Computed values

[r2SCAN+D3(BJ)] tetragonal Al2 W1 Zn1(100) surface (space group I-4m2, no. 119), d_slab = 3.7 Å: work function φ = 4.03 eV
[r2SCAN meta-GGA] Pt5 Rh1, film with its surfaces parallel to the (100) planes, thickness: approx. 10 Å: work function φ = 5.65 eV
[DFT-LDA] tetragonal As1 Ba1 Bi1 Cu1(100) surface (space group P4/nmm, no. 129), d_slab = 10.9 Å: work function φ = 4.00 eV
[AM05] Ni2 Sn1 Y2, film with its surfaces parallel to the (010) planes, t ≈ 11 Å, outermost Ni atoms replaced with Pt: work function φ = 3.61 eV
[SCAN+rVV10] tetragonal Al1 Pd1 Rh1 Zr1(100) surface (space group I-4m2, no. 119), d_slab = 4.1 Å: work function φ = 3.64 eV
[DFT (PBEsol)] Ca2 Cu1 Pd2, film with its surfaces parallel to the (100) planes, roughly 7 angstroms thick, using the ordered phase's crystallographic axes, outermost calcium atoms replaced by magnesium: work function φ = 4.13 eV
[vdW-DF3-opt2] SrTeO4, (100) film, about 8 Å thick, with S for the outermost O: work function φ = 5.46 eV
[DFT (PBEsol)] hexagonal Fe3 Sc2 Si1(10-10) surface (space group P6₃/mmc, no. 194), d_slab = 8.5 Å: work function φ = 3.55 eV
[DFT-LDA] orthorhombic Al6 Co5 Fe1(010) surface (space group Cmmm, no. 65), d_slab = 6.0 Å: work function φ = 5.06 eV
[r2SCAN+SOC] hexagonal Au1 In1 Sc1(10-10) surface (space group P-62m, no. 189), d_slab = 11.0 Å: work function φ = 4.50 eV
[r2SCAN meta-GGA] tetragonal Hf2 Sn1(001) surface (space group I4/mmm, no. 139), d_slab = 9.6 Å: work function φ = 3.86 eV
[DFT-LDA] tetragonal Au1 Ir1 Sr4(101) surface (space group P4/mmm, no. 123), d_slab = 8.5 Å: work function φ = 1.51 eV
[r2SCAN meta-GGA] NiAs-type TiS(11-20) surface, d_slab = 8.0 Å: work function φ = 3.72 eV
[r2SCAN+rVV10] MgNi (space group P63/mmc), (10-10) surface, 8.6 Å film: work function φ = 3.97 eV
[rev-vdW-DF2+SOC] monoclinic As2 Cr1(100) surface (space group C2/m, no. 12), d_slab = 3.8 Å: work function φ = 4.69 eV
[r2SCAN meta-GGA] orthorhombic Hf1 Nb11(010) surface (space group Cmmm, no. 65), d_slab = 13.9 Å: work function φ = 4.58 eV
[r2SCAN meta-GGA] hexagonal Ge1 Mn2(10-10) surface (space group P-62m, no. 189), d_slab = 16.7 Å: work function φ = 4.16 eV
[DFT (PBEsol)] SrPd2In (space group P63/mmc), (10-10) surface, 11.9 Å film: work function φ = 3.51 eV
[PBEsol+SOC] YScSb2, (001) film, about 8 Å thick ({110} on the underlying cubic axes): work function φ = 3.96 eV
[r2SCAN meta-GGA] Co1 In2 Ni1 Sb2, film with its surfaces parallel to the (11-20) planes, ~9 Å thick ({110} of the parent cubic lattice): work function φ = 4.53 eV
[HSE06 hybrid DFT] tetragonal In2 La1 Pd4(101) surface (space group I4/mmm, no. 139), d_slab = 13.1 Å: work function φ = 4.33 eV
[HSE06 hybrid DFT] orthorhombic In1 La2(001) surface (space group Pnma, no. 62), d_slab = 4.9 Å: work function φ = 3.18 eV
[r2SCAN meta-GGA] tetragonal Co1 Ni2(001) surface (space group I4₁/amd, no. 141), d_slab = 10.3 Å: work function φ = 4.66 eV
[MS0] monoclinic Mo1 N7 Ti4 Zr2(100) surface (space group C2/m, no. 12), d_slab = 9.6 Å: work function φ = 2.83 eV
[r2SCAN meta-GGA] B1 Cr1, film with its surfaces parallel to the (100) planes, thickness: approx. 9 Å: work function φ = 4.55 eV
[r2SCAN+SOC] Ta3Ru4Al (space group P4/mmm), (110) surface, 10.8 Å film: work function φ = 4.63 eV
[HSE06 hybrid DFT] orthorhombic Te1 Ti1(100) surface (space group Pnma, no. 62), d_slab = 10.1 Å: work function φ = 4.64 eV
[DFT-LDA] tetragonal Rh2 Sn2 Sr1(100) surface (space group P4/nmm, no. 129), d_slab = 9.0 Å: work function φ = 4.06 eV
[rev-vdW-DF2] HfCrS2Te2 (space group P2/m), sheet, 2 layers: work function φ = 5.44 eV
[DFT (PBEsol)] tetragonal Mg2 Sr1 Y1(110) surface (space group P4/mmm, no. 123), d_slab = 13.9 Å: work function φ = 3.26 eV
[HSE06 hybrid DFT] MgYAl4 (space group P-3m1), (10-10) surface, 14.3 Å film: work function φ = 3.45 eV
[r2SCAN meta-GGA] rhombohedral Al1 Hf2 N1(11-20) surface (space group R-3m, no. 166), d_slab = 9.5 Å: work function φ = 3.34 eV